derived from AMSET without the carriers' screening of phonons (r2SCAN's bands fitted to HSE06's, with spin-orbit coupling), and from the phonons' Boltzmann equation (r2SCAN+rVV10) predicts that AgCdInS3 [Cm, #8] has a peak figure of merit with electrons at 600 K for the lattice scaled from 300 K of 0.39.

derived from AMSET without the carriers' screening of phonons (r2SCAN's bands fitted to HSE06's, with spin-orbit coupling), and from the phonons' Boltzmann equation (r2SCAN+rVV10) predicts that Ba4PdAs2 [I-42d, #122] (temperature: 300) has a peak figure of merit with electrons at 600 K for the lattice scaled from 300 K of 0.76.

derived from AMSET without the carriers' screening of phonons (r2SCAN's bands fitted to HSE06's, with spin-orbit coupling), and from the phonons' Boltzmann equation (r2SCAN+rVV10) predicts that MgSb2 [I4122, #98] (temperature: 300) has a peak figure of merit with electrons at 600 K for the lattice scaled from 300 K of 1.07.

derived from AMSET without the carriers' screening of phonons (r2SCAN's bands fitted to HSE06's, with spin-orbit coupling), and from the phonons' Boltzmann equation (r2SCAN+rVV10) predicts that Sr3LaBi3 [Cc, #9] has a peak figure of merit with electrons at 600 K for the lattice scaled from 300 K of 0.63.

derived from AMSET without the carriers' screening of phonons (r2SCAN's bands fitted to HSE06's, with spin-orbit coupling), and from the phonons' Boltzmann equation (r2SCAN+rVV10) gives TlInSe2 [R-3m] (temperature: 300) a peak figure of merit with electrons at 600 K for the lattice scaled from 300 K of 0.79.

derived from AMSET without the carriers' screening of phonons (r2SCAN's bands fitted to HSE06's, with spin-orbit coupling), and from the phonons' Boltzmann equation (r2SCAN+rVV10) gives Tl4Si2Te5Se [P-1, #2] a peak figure of merit with electrons at 600 K for the lattice scaled from 300 K of 1.59.

derived from AMSET without the carriers' screening of phonons (r2SCAN's bands fitted to HSE06's, with spin-orbit coupling), and from the phonons' Boltzmann equation (r2SCAN+rVV10) gives Li5SrMgBi2Sb [R3m, #160] (temperature: 300) a peak figure of merit with electrons at 600 K for the lattice scaled from 300 K of 1.15.

derived from AMSET without the carriers' screening of phonons (r2SCAN's bands fitted to HSE06's, with spin-orbit coupling), and from the phonons' Boltzmann equation (r2SCAN) predicts that MgCd2ZnO4 [Imma, #74] has a peak figure of merit with electrons at 600 K for the lattice scaled from 300 K of 0.050.

derived from AMSET without the carriers' screening of phonons (r2SCAN's bands fitted to HSE06's, with spin-orbit coupling), and from the phonons' Boltzmann equation (r2SCAN+rVV10) gives BiSbSe3S [Cm] (temperature: 600, bands: hse06, carriers: electrons, doping: 19) a peak figure of merit with electrons at 600 K for the lattice scaled from 300 K of 0.8.

derived from AMSET without the carriers' screening of phonons (r2SCAN's bands fitted to HSE06's, with spin-orbit coupling), and from the phonons' Boltzmann equation (r2SCAN) gives MgTe [F-43m] (temperature: 300) a peak figure of merit with electrons at 600 K for the lattice scaled from 300 K of 0.040.

derived from AMSET without the carriers' screening of phonons (r2SCAN's bands fitted to HSE06's, with spin-orbit coupling), and from the phonons' Boltzmann equation (r2SCAN+rVV10) gives BaHgCdSb2 [Pnma, #62] (temperature: 300) a peak figure of merit with electrons at 600 K for the lattice scaled from 300 K of 1.10.

derived from AMSET without the carriers' screening of phonons (r2SCAN's bands fitted to HSE06's, with spin-orbit coupling), and from the phonons' Boltzmann equation (r2SCAN+rVV10) gives Lu4C3 [I-43d, #220] (temperature: 300) a peak figure of merit with electrons at 600 K for the lattice scaled from 300 K of 0.21.